With PBEsol, we obtain for the V_Cu (q = 0) defect (site 1 of 3) in copper sesquioxide (Cu2O3) in Cmmm (30-atom cell, Cu-rich growth conditions) (remark: doubtful) a formation energy E_f of 4.33 eV.
Calculations on the (010) face of Ta2Zr4C5 in C2/m (9.7-Å-thick slab) with PBEsol yield an E_vac − EF of 3.36 eV.